DFT results

Formula	Symmetry	Case	Theory	Remark	Result
Ta₂Mo₂CN₃	P3m1	neutral vacant molybdenum site (site 1 of 2), simulation box of 32 atoms	DFT-LDA	-	density of states within about 0.4 eV of the Fermi level 0.408 states/eV per atom
Ge₃C	P3m1	neutral vacant germanium site (site 5 of 6), simulation box of 32 atoms	GFN1-xTB (tight binding)	-	density of states within about 0.4 eV of the Fermi level 0.216 states/eV per atom
PtSSe	-	sheet	GFN1-xTB (tight binding)	-	density of states within about 0.4 eV of the Fermi level 0.034 states/eV per atom
ZrTa₃C₄	Pm3̄m	-	DFT (PBE)	-	density of states within about 0.4 eV of the Fermi level 0.298 states/eV per atom
ZrTaAlC	P-6m2	Hf substituting for Zr, 25% Hf	optB88-vdW	-	density of states within about 0.4 eV of the Fermi level 0.335 states/eV per atom
Bi₂MnFeO₆	R3	-	DFT (PBEsol)	doubtful	density of states within about 0.4 eV of the Fermi level 0.344 states/eV per atom; spin polarisation near the Fermi level -89.34 %
Hf8C5	R-3m	Zr substituting for Hf (3-fold site), 1 in 16	DFT (PBEsol)	-	density of states within about 0.4 eV of the Fermi level 0.405 states/eV per atom
CaF2-type nickel disilicide	-	gold atom occupying a nickel lattice site, 1-in-8 replacement	vdW-DF2	-	density of states within about 0.4 eV of the Fermi level 0.300 states/eV per atom
Ni₃Ag₃Al₂	Pmm2	-	r2SCAN meta-GGA	-	density of states within about 0.4 eV of the Fermi level 0.535 states/eV per atom
Li2Mg3As2S	P4/mmm	neutral As vacancy, 32-atom cell	r2SCAN meta-GGA	-	density of states within about 0.4 eV of the Fermi level 0.140 states/eV per atom
L10 FePt	P4/mmm	neutral B interstitial, under +1.6% of biaxial strain in the (001) plane, 32-atom cell	DFT (PBE)	-	density of states within about 0.4 eV of the Fermi level 0.779 states/eV per atom; spin polarisation near the Fermi level -54.34 %; net spin moment of the cell 52.93 μB
ordered Hf₀.₅Zr₀.₅N	P4/mmm	tantalum atom occupying a zirconium lattice site, -0.8% (001) epitaxial strain, dopant fraction 1/8	DFT-LDA	doubtful	density of states within about 0.4 eV of the Fermi level 0.297 states/eV per atom
LaPt₄In	I4̄m2	neutral vacant lanthanum site, +1% biaxial strain in the (001) plane, 24-atom supercell	DFT (PBE)	doubtful: the average over energy may be far from the value at the Fermi level itself, and can even change the other way	density of states within about 0.4 eV of the Fermi level 0.428 states/eV per atom
MoCoSi	F4̄3m	aluminum atom occupying a silicon lattice site, Al doping level: 25%	BLYP	doubtful: the average over energy may be far from the value at the Fermi level itself, and can even change the other way	density of states within about 0.4 eV of the Fermi level 0.931 states/eV per atom; spin polarisation near the Fermi level 18.85 %
rutile vanadium dioxide	-	neutral interstitial hydrogen atom, simulation box of 24 atoms	DFT (PBE)	-	density of states within about 0.4 eV of the Fermi level 0.460 states/eV per atom; spin polarisation near the Fermi level 77.71 %; net spin moment of the cell 9.027 μB; largest spin moment on one atom 1.184 μB
W₃Ge₂Si₄	C2/m	gallium atom occupying a silicon lattice site (next to 1 Ge, 4 Si and 5 W), Ga doping level: 25%	rev-vdW-DF2	-	density of states within about 0.4 eV of the Fermi level 0.265 states/eV per atom
NiRu₃Al₄	Im3̄m	platinum atom occupying a nickel lattice site, 1-in-4 replacement	DFT (PBEsol)	doubtful	density of states within about 0.4 eV of the Fermi level 0.517 states/eV per atom
ZrPtSiGe	Pmn21	-	r2SCAN meta-GGA	-	density of states within about 0.4 eV of the Fermi level 0.371 states/eV per atom
AuBe5-type ZrNi₅	F4̄3m	neutral vacant nickel site (16-fold site), simulation box of 24 atoms	AM05	doubtful	density of states within about 0.4 eV of the Fermi level 1.137 states/eV per atom; spin polarisation near the Fermi level -7.67 %
W₂MoGe₂Si₄	Imm2	-	r2SCAN meta-GGA	-	density of states within about 0.4 eV of the Fermi level 0.128 states/eV per atom
SnGe9	Cm	neutral Ge vacancy (site 8 of 9), 30-atom cell	DFT (PBEsol)	doubtful: it relaxed to a cell whose proportions differ from the given one's by over 8%	density of states within about 0.4 eV of the Fermi level 0.234 states/eV per atom
RbAu₄In₆	P6̄m2	copper atom occupying a gold lattice site (9-fold site), Cu doping level: 12.5%	DFT-LDA	-	density of states within about 0.4 eV of the Fermi level 0.328 states/eV per atom
TiHfNbC₃	P3m1	nitrogen atom occupying a carbon lattice site (next to 3 Hf and 3 Nb), N doping level: 16.7%	DFT (PBE)	-	density of states within about 0.4 eV of the Fermi level 0.273 states/eV per atom
GeSSe	P-3m1	-	DFT-LDA	-	density of states within about 0.4 eV of the Fermi level 0.203 states/eV per atom